Computed values

[ωB97X-D3(BJ)] encounter complex for gas-phase conversion of IrHF₅ and AlH₃ into IrH₂F₄ and AlH₂F by ligand exchange, quartet state: molar entropy at 298 K and 1 bar referenced to the isolated reactants = -139.4 J/(mol K), F–Al distance for the extra bond between the two reactants = 1.92 Å, MBO of the extra F–Al bond between the two reactants = 0.49, net Hirshfeld charge on the first reactant moiety = -0.12 e, fragment spin population of reactant 1 = 2.03
[B3LYP-D4/C-PCM with no outer waters] TeO(C₂HO₄)₂(OH)₃⁻ (aq), octahedral, singlet, ligand bound by 2 carboxyl O, protonated at carboxyl O ×2; ligand, in any protonation state: oxalate: harmonic frequency of the highest-energy normal mode = 3719 cm-1
[r2SCAN+rVV10//rev-vdW-DF2] H₂* on I-precovered Mo(321), 6.3 I nm⁻², cell cross-section 1.11 nm^2 (remark: the same calculation in rev-vdW-DF2 missed its lab check on clean surfaces; an adsorbed state may be short-lived): energy of adsorption (negative = exothermic) = -0.04 eV
[B3LYP-D4/C-PCM] first transition state in the aqueous oxidation of the Si-H bond of SiH(GeH3)(OH)-H (a cluster model of SiGe) by H2O2, 3 further explicit waters, etchant at 1 mol/L, multistep oxidation; at this point: Si-O forms and 2 H transfers: Si-H bond distance (bond to the leaving group) = 1.488 Å, abs(ν_imag) = 518 cm-1, Si-O distance (forming bond) = 1.908 Å, forming bond–leaving group bond angle = 88 degrees